First-principles data

| Compound | Symmetry | Method | Birefringence | Refractive index | measured |
|---|---|---|---|---|---|
| Be2Cl6Zn | Ccce, no. 68 | r2SCAN, of the electrons alone, at long wavelengths | 0.078 | 1.718 | - |
| BaGeP2Se6 | P21, no. 4 | r2SCAN, of the electrons alone, at long wavelengths | 0.154 | 2.590 | - |
| thallium selenite (Tl2SeO3) | Cm, no. 8 | r2SCAN, of the electrons alone, at long wavelengths | 0.110 | 2.148 | - |
| thorium ditelluride (ThTe2) | Fm-3m, no. 225 | HSE06, of the electrons alone, at long wavelengths | 0.000 | 3.190 | - |
| SbPO4 | P21/m | r2SCAN, of the electrons alone, at long wavelengths | 0.165 | 1.872 | - |
| ordered K0.5Na0.5Cl | P4/mmm, no. 123 | r2SCAN, of the electrons alone, at long wavelengths | 0.001 | 1.529 | - |
| DyIS | Pmmn, no. 59 | r2SCAN, of the electrons alone, at long wavelengths | 0.234 | 2.117 | - |
| lead bromide (PbBr2) | Fm-3m, no. 225 | r2SCAN, of the electrons alone, at long wavelengths | 0.000 | 2.265 | PbBr2 (Pnma): refractive index = 2.53 (white light) |
| Bi3LaS6 | Pmn21, no. 31 | r2SCAN, of the electrons alone, at long wavelengths | 0.366 | 3.254 | - |
| BeF6Ge2 | C2, no. 5 | r2SCAN, of the electrons alone | 0.074 | 1.593 | - |
| SnICl | Pca21 | r2SCAN, of the electrons alone, at long wavelengths | 0.155 | 2.377 | - |
| aluminum phosphate (AlPO4) | C2221, no. 20 | r2SCAN, of the electrons alone, at long wavelengths | 0.006 | 1.494 | AlPO4 (berlinite, P3121): refractive index = 1.524 (mean of ordinary and extraordinary indices, wavelength not clearly stated) |
| Be2B3P7O24 | P-4 | r2SCAN, of the electrons alone, at long wavelengths | 0.008 | 1.464 | - |
| Cu2S4TiZn | I-4, no. 82 | r2SCAN, of the electrons alone, at long wavelengths | 0.029 | 3.228 | - |
| Br6KV | R-3, no. 148 | r2SCAN, of the electrons alone, at long wavelengths | 0.268 | 3.149 | - |
| BHgO2 | C2, no. 5 | HSE06, of the electrons alone, at long wavelengths | 0.320 | 1.761 | - |